DFT results

Crystal; Space group; Case; Theory; Remark; Result
tetragonal MoSi7C8; I-4m2; neutral antisite C on the Si sublattice (site 2 of 2), periodic cell with 32 atoms; r2SCAN; -; "mean outward shift of the defect site's first shell of neighbours -0.180 Å; largest shift of a host atom 0.180 Å"
Heusler TiCo2Al; -; Ga dopant on an Al site, 1 in every 8 substituted; r2SCAN; -; substitution energy 0.42 eV
monoclinic InSbSTe2; Pm; -; HSE06+D3; -; theoretical smallest direct gap 0.866 eV
tetragonal AuAgIn4 (101); P4/mmm; 15.1 Å thick; r2SCAN; -; density of states within about 0.2 eV of the Fermi level 0.412 states/eV per atom
rhombohedral RbAu3Si; R3m; -; TM; -; volume 22.6 Å³ per atom
Hf2FeIn; P4/mmm; -; PBEsol; -; bulk modulus 127 GPa
monoclinic Mn2Pd3Au6; C2/m; -; WC; -; "density of states within about 0.4 eV of the Fermi level 0.377 states/eV per atom; spin polarisation near the Fermi level -24.23 %; largest spin moment on one atom 4.104 μB"
tetragonal Pd3Sn (100); I4/mmm; 6.1 Å thick; PBEsol; -; density of states within about 0.2 eV of the Fermi level 0.429 states/eV per atom
tetragonal ordered ScTiCu4In0.5Ga1.5; I4/mmm; -; PBEsol; -; "density of states within about 0.4 eV of the Fermi level 0.619 states/eV per atom; spin polarisation near the Fermi level 13.04 %; largest spin moment on one atom 0.280 μB; energy of mixing from ScTiCu4In2 and ScTiCu4Ga2 in the P4/mmm structure 10.30 meV/atom"
rhombohedral ordered MgSe0.5Te0.5; R3m; -; HSE12; -; theoretical smallest direct gap 2.860 eV
monoclinic Cs2TlH3F6; C2/m; -; r2SCAN; -; volume 21.8 Å³ per atom
tetragonal Ti2NbPd (110); P4/mmm; 11.2 Å thick; r2SCAN+SOC; doubtful: it includes the strain energy of another functional's geometry; surface energy 2.12 J/m²
orthorhombic BaNiGe (001); Cmce; 15.4 Å thick; optPBE-vdW; -; theoretical band gap 0.00 eV
tetragonal ZnIn8 (100); I4/mmm; 9.9 Å thick; r2SCAN; -; work function 3.90 eV
Pt5Se7STe2; P-1; far pair; vdW-DF2; -; density of states within about 0.4 eV of the Fermi level 0.278 states/eV per atom
monoclinic Pt2FeNi2Si2; C2/m; -; PBEsol; -; "energy of mixing from Pt2Ni3Si2 and Pt2Fe3Si2 in the C2/m structure 28.97 meV/atom; Poisson's ratio (Hill average) 0.349; longitudinal speed of sound in a polycrystal 5.026 km/s; transverse speed of sound in a polycrystal 2.420 km/s; elastic Debye temperature 351.0 K"